DFT results

V_O in TiN(001)/m-ZrO2(010)/TiN(001) with 5.5 additional O/nm², in monoclinic ZrO2, 4.6 Å from the outermost electrode layer at interface 1, site with 3 Zr nearest neighbours, areal density 9.2×10¹³ cm⁻²; r²SCAN (remark: one site in one model); defect charge q for the Fermi level at that of the electrode 2 e; ΔN_Bader of the electrode due to the defect (positive for electrons gained) 0.89; shortest cross-vacancy Zr-Zr distance 3.59 Å
N_O in the TiN(001)/a-HfO2/TiN(001) stack, 3-fold Hf-coordinated site in a-HfO2, 8.6 Å from the electrode's outermost plane at interface 1, 8.6×10¹³ cm⁻²; HSE (remark: one site in one model); defect charge q for the Fermi level at that of the electrode -1 e; ΔN_Bader of the electrode due to the defect (positive for electrons gained) -0.43; nearest-neighbour distance of the N atom (N–Hf) 2 Å; net Bader charge of the N atom -1.75 e
an O vacancy in a stack of amorphous Al2O3 between Mo(110) electrodes with 6.2 more O per nm², 8.2 Å from the electrode's outer plane at interface 1, in the amorphous Al2O3, at a site bonded to 3 Al, 8.9×10¹³ per cm²; HSE (remark: one site in one model; only metastable here); defect charge q for the Fermi level at that of the electrode 0.00 e; ΔN_Bader of the electrode due to the defect (positive for electrons gained) -0.01; shortest cross-vacancy Al-Al distance 2.86 Å
interstitial O atom in a stack of amorphous HfO2 between two W(110) electrodes, with 6.2 excess O atoms per nm², 8.5 Å off the electrode's outermost plane at interface 1, located in a-HfO2, 8.8×10¹³ per cm²; HSE (remark: one site in one model); defect charge q for the Fermi level at that of the electrode -2 e; ΔN_Bader of the electrode due to the defect (positive for electrons gained) -0.84; nearest-neighbour distance of the O atom (O–Hf) 2.07 Å; net Bader charge of the O atom -1.36 e